DFT results

NiSb2 [Pnnm] by r2SCAN, with a core hole -> mean Ni 2p3/2 binding energy with a core hole 853.07 eV, range of the Ni 2p3/2 binding energies over the sites 0.00 eV